Computed values

Calculations on an O atom (bonded to 1 In, 1 Ga and 1 Zn; to 1 In, 1 Ga and 2 Zn without the defect; 2.96 Å from the defect) at interstitial H (charge -1; as H on metal; nearest metals Zn at 1.7 Å, In at 2.0 Å, Ga at 2.4 Å, Zn at 3.0 Å and Ga at 3.1 Å) in amorphous InGaZnO4 cooled from the melt at 3 K/ps with r2SCAN (remark: such values missed their lab check; a learned potential made the glass; usually not the lowest form at this charge) yield a NQCC C_Q for ¹⁷O of 3.43 MHz and an EFG asymmetry parameter η of 0.43.
With r2SCAN, we obtain for an O atom (bonded to 3 In; 3.04 Å from the defect) at interstitial H (charge -1; as H on metal; nearest metals In at 1.9 Å, In at 1.9 Å, In at 2.9 Å, Zn at 3.3 Å and Ga at 3.4 Å) in amorphous In-Ga-Zn oxide (In:Ga:Zn = 2:1:1) (remark: such values missed their lab check; a learned potential made the glass; usually not the lowest form at this charge) a NQCC C_Q for ¹⁷O of 4.11 MHz and an EFG asymmetry parameter η of 0.22.
With r2SCAN, we obtain for an O atom (bonded to 3 Ga and 1 Zn; 3.14 Å from the defect) at an O vacancy holding one H (charge +1; as H on metal; the missing O was bonded to 1 Ga and 3 Zn; nearest metals Zn at 1.8 Å, Zn at 1.9 Å, Zn at 2.3 Å, Ga at 2.8 Å and Zn at 3.3 Å) in amorphous multicomponent oxide with In, Ga and Zn cations in a mole ratio of 1:3:6 (remark: such values missed their lab check; a learned potential made the glass) a NQCC C_Q for ¹⁷O of 1.61 MHz and an EFG asymmetry parameter η of 0.20.